According to r2SCAN, a W_Zr center in C15 ZrCo₂ (space group Fd3̄m) (site fraction 1/8) has a near-Fermi-level density of states (DOS, window half-width ≈ 0.4 eV) of 1.262 states/eV per atom.

At the rVV10 level, Co₂TeO₃Cl₂ (space group P2₁/m) (remark: doubtful: it relaxed to a cell whose proportions differ from the given one's by over 8%) shows a maximum atom-resolved spin moment of 2.488 Bohr magnetons.

At the BEEF-vdW level, AuCu₃Al₂ intermetallic (space group I4₁/amd) shows a calculated VBM–CBM gap of 0.0 eV.

According to HSE06, a (100) slab of rubidium oxide RbO₈ (space group C2/m) (14.0 Å thick) has a WF of 5.1 eV.

At the r2SCAN level, La2Cu4As2P (space group C2221) shows a formation energy per atom of -0.7 eV per atom.

According to rev-vdW-DF2, a P_C center (next to 6 Zr) in hafnium zirconium carbide HfZr₃C₄ (space group R3̄m) (site fraction 1/16) has a near-Fermi-level density of states (DOS, window half-width ≈ 0.4 eV) of 0.167 states/eV per atom.

At the MACE-MPA-0 (machine-learned potential) level, the calcium tantalum oxide CaTa₃O₈ (space group Cm) shows a volume of 15 A^3/atom.

According to PBEsol, a neutral In-on-As antisite in InAlAsSb (space group Pmmn) (32-atom cell) has a mean outward displacement of first-shell atoms from the defect site of 0.047 Å and a maximum change in position of a host atom of 0.216 Å.